Calculated properties

- Zn4Sn2SiGeN8 [Pm]: PBE0 calculated energy band gap 2.97 eV
- NbTe2 (niobium ditelluride) [P-6m2], two-dimensional structure, 3 layers thick: v2-sregTM vacuum work function 5.26 eV
- Zr3GaO [Cmcm], v(Zr)^{0} center (14-fold site), 30-atom supercell: LDA density of states within about 0.4 eV of the Fermi energy 0.599 states/eV per atom
- IrIn8O8 [I4/mmm], C(i)^{0} center, 34-atom supercell: r2SCAN density of states within about 0.4 eV of the Fermi energy 0.004 states/eV per atom, total spin magnetic moment of the cell 0.000 μ_B, largest on-site spin moment 0.000 μ_B
- CaSc4Pd5 [P4/mmm]: LDA density of states within about 0.2 eV of the Fermi energy 0.592 states/eV per atom
- MgZn2-type KAg2(10-10) surface, 14.9 Å thick: vdW-DF3-opt2 (remark: doubtful: it includes the strain energy of another functional's geometry) E_surf 0.42 J/m²
- SrCa4MgO6 [C2/m]: SCAN (remark: doubtful: it includes the strain energy of another functional's geometry) ΔHf -3.13 eV/atom
- CoCu8 [I4/mmm]: MEAM (force field) average volume per atom 11.8 Å3/atom
- Al8PAs5Sb2 [Cm], v(Sb)^{0} center (site 1 of 2), 48-atom supercell: MS0 total spin magnetic moment of the cell 1 μ_B, largest on-site spin moment 0.086 μ_B
- ordered Hf0.5Zr0.5N [Pmmn], v(Zr)^{0} center, 32-atom supercell, elemental reference states: r2SCAN formation energy E_f 3.84 eV
- Pd5Cu4(101) surface [I4/mmm], 13.4 Å thick: WC (remark: doubtful: it includes the strain energy of another functional's geometry) E_surf 2.02 J/m²
- YCu4Ga6 [P-6m2], Si(Ga) center (12-fold site), with 5.56% silicon: HSE06 density of states within about 0.4 eV of the Fermi energy 0.275 states/eV per atom
- In2B4SbAs5 [Cm]: PBEsol density of states within about 0.4 eV of the Fermi energy 0.286 states/eV per atom
- Au13Cu2 [P-1]: r2SCAN+SOC calculated energy band gap 0.00 eV
- TiRu2NiAl2 [P4mm], Hf(Ti) center, site fraction 1/4: rev-vdW-DF2 (remark: doubtful: it includes the strain energy of another functional's geometry) energy of substitution 0.23 eV
- Rb2KRhCl6 [P-3m1], neutral Cl vacancy, 30-atom cell, from the pure elements: r2SCAN+D3(BJ)-ATM (remark: doubtful: it includes the strain energy of another functional's geometry) formation energy E_f 2.56 eV
- L12 ZrAl3 [Pm-3m], (111) surface, 11.8 Å film: HSE06 (remark: doubtful: it includes the strain energy of another functional's geometry) E_surf 1.04 J/m²
- Cs2SrSn2S4 [C2/m], Tl(Sn) center, site fraction 1/6: PBEsol+D3(BJ) (remark: doubtful: it includes the strain energy of another functional's geometry) energy of substitution 0.65 eV
- Ga3AlAs2Sb2 [Pm], In(Ga) center (site 3 of 3), site fraction 1/12: SCAN+rVV10 (remark: doubtful: it includes the strain energy of another functional's geometry) energy of substitution 0.33 eV
- Y3Ni2AuIn3 [P31m]: SOGGA density of states within about 0.4 eV of the Fermi energy 0.621 states/eV per atom
- CsInBr3 [R-3], Cd(In) center (site 1 of 2), site fraction 1/6: PBEsol energy of substitution 0.07 eV
- Ce3UB3C5 [Pmm2]: HSE06 density of states within about 0.4 eV of the Fermi energy 0.372 states/eV per atom
- Heusler ScPd2Pb(110) surface, 7.0 Å thick: PBEsol density of states within about 0.2 eV of the Fermi energy 0.511 states/eV per atom
- Mg2ZrO4(010) surface [C2/m], 8.3 Å thick: optB86b-vdW E_vac − E_VBM 4.54 eV
- Co3Ga2Ge2 [Immm], (100) surface, 7.8 Å film: r2SCAN density of states within about 0.2 eV of the Fermi energy 0.714 states/eV per atom
- ZnSbN [Cm]: HSE06+D3(BJ) (remark: doubtful: the average over energy may be far from the value at the Fermi level itself, and can even change the other way) density of states within about 0.4 eV of the Fermi energy 0.161 states/eV per atom
- Sc6P2As3Sb [P-1], Te(As) center (site 1 of 2), site fraction 1/9: HSE06 (remark: doubtful: it includes the strain energy of another functional's geometry) energy of substitution 0.45 eV
- W3MoS5Te3 [Pm], S(i)^{0} center, 24-atom supercell, elemental reference states: r2SCAN+rVV10 formation energy E_f 1.14 eV
- Sc3AsS2 [P-3m1], Sb substituting for As, 1 in 4: r2SCAN energy of substitution 1.57 eV
- Zr2Mn3Ge4 [Fmmm]: MACE-MPA-0 (machine-learned potential) polycrystalline shear modulus in the Voigt-Reuss-Hill approximation 77.88 GPa, Hill-averaged Young's modulus 187.3 GPa, highest zone-center phonon frequency of the computed cell 262.8 cm^-1, Poisson's ratio (Voigt–Reuss–Hill average) 0.202, polycrystalline longitudinal elastic wave velocity vl 5.317 km s⁻¹, polycrystalline shear wave velocity 3.248 km s⁻¹
- HfCo5 [F-43m], Rh(Co) center (16-fold site), site fraction 1/20: MGGAC density of states within about 0.4 eV of the Fermi energy 0.894 states/eV per atom, near-EF spin polarization -56.83 %, total spin magnetic moment of the cell 29.75 μ_B, largest on-site spin moment 1.886 μ_B
- Ca2Pd3, thin (110)-oriented layer, ~9 Å thick, outermost Ca replaced by Sr: r2SCAN calculated energy band gap 0.00 eV